DFT results

* TiWN2 (space group R-3m, No. 166): MACE-MPA-0 (machine-learned potential) volume 9.9 Å³ per atom
* AlB5N3As3 (space group C2, No. 5): PET-OMat-S+D3(BJ) (machine-learned potential) (remark: without LO-TO splitting) highest zone-center phonon 1268 cm⁻¹
* MgCdZnTe3 (space group P3m1): SevenNet-l3i5 (machine-learned potential) formation energy -0.60 eV per atom
* ordered Sn0.25Si0.75 (space group Pmn2_1, No. 31), +1.8% shear strain between [010] and [100]: GFN1-xTB (tight binding) energy relative to the unstrained cell 0.531 meV/atom, shear stress 0.392 GPa
* ordered InAs0.75P0.25 (space group P-43m, No. 215): PBE (remark: doubtful) lowest optical phonon at the zone centre (negative if imaginary) 52.53 cm⁻¹
* LaScO3 (space group C2/m), -1% biaxial strain in the (100) plane: r2SCAN hole mass (harmonic mean over directions) 1.677 m_e, energy relative to the unstrained cell 2.262 meV/atom, mean in-plane stress, positive in tension -2.070 GPa
* AlB3N4 (space group Pmm2, No. 25), at 4 GPa: PBE0@PBE calculated band gap 4.15 eV
* Pb4SSe2Te (space group Pmm2): rev-vdW-DF2 formation energy -0.52 eV per atom